Calculated properties

hydroxylated wurtzite ZnO(0001), with 5.6 bridging OH per nm², ordered monolayer of the aminosilane C10H17NSi (O-H* + R-SiMe2(NMe2) → O-SiMe2R* + HNMe2, R = phenyl), 2.77 molecules per nm², 2 per cell
functional: r2SCAN+rVV10 on rev-vdW-DF2 geometries
remark: this kind of calculation missed its lab check; the polar slab has an unscreened field; such changes were mostly too negative; includes a rearrangement of the surface
work function change upon coating (vacuum level shift, no band bending): 1.26 eV

tetragonal ZrO2:Ga,V (P42/nmc, 9.38% Ga and 9.38% V relative to all cations), σ = 0, single SQS configuration, Zr26Ga3V3O64
functional: r2SCAN
remark: the same calculation in r2SCAN+rVV10 missed its lab check; the tetragonal cell is distorted, and is tetragonal only on average; functionals disagree widely
mean strain-clamped static permittivity, electronic plus ionic: 31.3
smallest principal component of the clamped static dielectric tensor: 18.8
second-largest principal static permittivity at constant strain: 32.1
highest principal static k value at fixed strain: 42.9

h-BN [P63/mmc], Be on B's site next to a vacancy of N, at the measured lattice, charge +2, atom: B with 2 N at 1.33 to 1.34 Å, 1.9 Å from the defect
functional: r2SCAN ΔSCF
remark: such values missed their lab check, which had only other elements; less sure, as charge may have moved towards the hole
B 1s BE shift vs. pristine crystal: 3.33 eV
final-state contribution to the B 1s core-level shift relative to the perfect crystal: -0.45 eV

TiB2 [P6/mmm], interstitial N, most stable site, N taken from NH3 with release of H2
functional: r2SCAN+rVV10 on rescaled r2SCAN geometries
remark: not checked against measurements
solution energy E_sol excluding zero-point energy: 5.57 eV
solution energy including r2SCAN zero-point energy: 5.18 eV

gaseous SF4, name: sulfur tetrafluoride
functional: binary-encounter-Bethe (BEB) theory on G0W0 levels//ωB97X-D3(BJ)
remark: not checked against measurements
total ionization cross section at an incident electron energy of 200 eV: 6.80 Å²
total ionization cross section at an incident electron energy of 500 eV: 4.52 Å²
total ionization cross section at an incident electron energy of 1000 eV: 2.88 Å²

first transition state in the aqueous cleavage of the Si-Si bond of SiH(NH2)2-SiH3 (a cluster model of silicon-rich nitride) by HF, 3 further explicit waters, etchant at 1 mol/L, associative path; at this point: Si-F forms
functional: B3LYP-D4/C-PCM
distance between the central Si and the leaving Si: 2.333 Å
imaginary frequency magnitude: 73 cm^-1
forming Si–F bond distance: 2.448 Å
angle of the bond being formed to the leaving-group bond: 72 °

Cl/Si0.5Ge0.5(100)-(2×1) at a coverage of one Cl on each dimer atom, etch step (*Si)GeCl3 → *SiCl + GeCl2(g) (GeCl2 leaving; once the site has reacted with 2 Cl2), at the Ge that starts bonded to Cl at 2.18, Cl at 2.18, Cl at 2.20, Cl at 2.77 and Si at 2.53 Å, whose 2.18 Å bond breaks, whose 2.53 Å bond breaks, 1.22 nm² cell
functional: r2SCAN+rVV10
remark: not checked against measurements; includes the strain of a crowded layer; may include the relief of strain in an etched pit; one random arrangement of the alloy; other bonds change too
energy change to the adsorbed products prior to desorption: -0.56 eV

SiI3OCH3* scission to SiI2OCH3* + I* on Si-terminated ZrSi2 (021) (axis convention c < a < b)
functional: harmonic transition-state theory on r2SCAN+rVV10//rev-vdW-DF2
remark: the same calculation in rev-vdW-DF2 missed its lab check on barriers
log10 of the forward rate constant in s⁻¹ at 200 °C: 11.3
log10 of the forward rate constant in s⁻¹ at 300 °C: 11.6
log10 of the forward rate constant in s⁻¹ at 400 °C: 11.7
log10 of the reverse rate constant in s⁻¹ at 300 °C, per site at unit coverages: -7.6
common logarithm of the reaction probability per molecule striking the surface from the gas at 300 °C: -0.2

C diffusion along the coincidence interface of Ru(0001) with N-terminated WC-type TaN(0001), coincidence-site match of 16:13 surface cells, θ = 13.9°, TaN strain 2.2%, 2.2%
functional: r2SCAN
remark: this method missed its lab check; an idealized interface
energy of C in the substitutional position above its ground-state configuration there: 0.47 eV
E(C_i) − E(most stable C state there): 0.00 eV

H-Ge(110) surface with each top Ge atom singly terminated, etch step (*Ge)(*GeH)2Ge(CH3) + HF(g) → (*Ge)(*GeH)GeF(CH3) + *GeH2 (HF breaking the Ge-Ge chain bond), lateral cell size: 1.36 nm²
functional: transition-state theory on HSE06-D3(BJ)//r2SCAN+rVV10
remark: r2SCAN+rVV10 missed its lab check on barriers
base-10 logarithm of the reaction rate in s⁻¹ per unoccupied site, starting from the gaseous reactant at 1 Torr and 25 °C: -32.8
base-10 logarithm of the reaction rate in s⁻¹ per unoccupied site, starting from the gaseous reactant at 1 Torr and 250 °C: -17.4
base-10 logarithm of the reaction rate in s⁻¹ per unoccupied site, starting from the gaseous reactant at 1 Torr and 600 °C: -9.1
base-10 logarithm of the first-order rate constant in s⁻¹ for reaction of the adsorbed reactant at 25 °C: -26.2

clean (0001) facet of α-phase Al2O3, ordered monolayer of the carboxylic acid C19H38O2 (R-COOH → RCOO* + H*, R = octadecyl, H* on a surface anion), packing density 2.56 molecules/nm², 1 per supercell
functional: rev-vdW-DF2
remark: this kind of calculation missed its lab check; such changes were mostly too negative
work function change upon coating (vacuum level shift, no band bending): -0.92 eV

bare monoclinic ZrO2(001), ordered monolayer of the phosphonic acid C6H7O3P (R-PO(OH)2 → RPO3H* + H*, R = phenyl, H* on a surface anion), 2.48 molecules per nm², 2 per cell
functional: rev-vdW-DF2
remark: this kind of calculation missed its lab check; protons moved, so the layer isn't quite the equation's product; includes a rearrangement of the surface
monolayer thickness (top atom of the uncoated surface to top atom of the molecules, excluding H): 5.3 Å